DFT results

r2SCAN on HSE06 geometries predicts that a B$_{\mathrm{i}}$ center in m-hafnium oxide (charge -2, spin 1/2, about C1 symmetry, nucleus: Hf with 7 O at 2.02 to 2.40 Å and 1 B at 2.66 Å, 2.66 Å from the atom with the most spin) (remark: hardly checked against measurements for such a metal; this charge is never the stable one; the orbital term is left out, and may be large; the isotropic part lacks core polarization) has an isotropic hyperfine coupling constant of ¹⁷⁷Hf of 26.2 MHz and a dipolar ¹⁷⁷Hf hyperfine coupling constant T (A∥ = a$_{iso}$ + 2T) of 1.73 MHz. PBEsol on HSE06 geometries predicts that a V$_{\mathrm{O}}$-H$_{\mathrm{i}}$ pair in hafnon (hafnium silicate) (charge -2, spin 1/2, about C1 symmetry, nucleus: Hf with 1 H at 1.86 Å and 6 O at 2.20 to 2.64 Å, with the most spin) (remark: hardly checked against measurements for such a metal; the orbital term is left out, and may be large; the isotropic part lacks core polarization) has an isotropic hyperfine coupling constant of ¹⁷⁷Hf of -23.2 MHz and a dipolar ¹⁷⁷Hf hyperfine coupling constant T (A∥ = a$_{iso}$ + 2T) of -9.37 MHz.